Calculations on the Ba-Ir-In compound BaIrIn2 (Cmcm) with r²SCAN+rVV10 yield a share of sunlight that a flat surface absorbs of 44 % and a plasmonic quality −ε1/ε2 at 800 nm of 0.05.

Calculations on Sc2NiPd (Fm-3m) with r2SCAN yield a share of sunlight that a flat surface absorbs of 39 %, a plasmonic quality −ε1/ε2 at 800 nm of 1.18, a reflectance at 800 nm of 69 % and a transmittance of daylight through a film 10 nm thick of 49 %.

With r2SCAN, we obtain for LiTiPt2 (Fm-3m) a share of sunlight that a flat surface absorbs of 38 %, a plasmonic quality −ε1/ε2 at 633 nm of 0.16, a reflectance at 633 nm of 51 %, a transmittance of daylight through a film 10 nm thick of 29 %, a contrast of the reflectance between polarisations at 633 nm of 0 points and a ratio of the second-greatest to the greatest of the three principal plasma energies of 1.

With r²SCAN+rVV10, we obtain for the lead bismuth telluride PbBiTe4 (P2/m) a share of sunlight that a flat surface absorbs of 33 %, a plasmonic quality −ε1/ε2 at 300 nm of 1.09 and a ratio of the second-greatest to the greatest of the three principal plasma energies of 0.47.

With r2SCAN, we obtain for the Li-In-Al compound Li2In3Al (Pmma) a share of sunlight that a flat surface absorbs of 28 %, a plasmonic quality −ε1/ε2 at 250 nm of 2.75, a reflectance at 250 nm of 79 %, a transmittance of daylight through a film 10 nm thick of 10 % and a contrast of the reflectance between polarisations at 250 nm of 3 points.

Calculations on the thorium silicide ThSi2 (P6/mmm) with r2SCAN yield a share of sunlight that a flat surface absorbs of 31 %, a plasmonic quality −ε1/ε2 at 633 nm of 0.84, a reflectance at 633 nm of 66 %, a contrast of the reflectance between polarisations at 633 nm of 37 points and a ratio of the second-greatest to the greatest of the three principal plasma energies of 1.

With r2SCAN, we obtain for the lithium magnesium platinum antimonide LiMgPtSb (F-43m) a share of sunlight that a flat surface absorbs of 55 %, a plasmonic quality −ε1/ε2 at 633 nm of 0.00, a reflectance at 633 nm of 44 %, a transmittance of daylight through a film 10 nm thick of 27 %, a contrast of the reflectance between polarisations at 633 nm of 0 points and a ratio of the second-greatest to the greatest of the three principal plasma energies of 1.

Calculations on AcBiI (Cmcm) with r²SCAN+rVV10 yield a share of sunlight that a flat surface absorbs of 62 %, a plasmonic quality −ε1/ε2 at 633 nm of 0.00 and a reflectance at 633 nm of 35 %.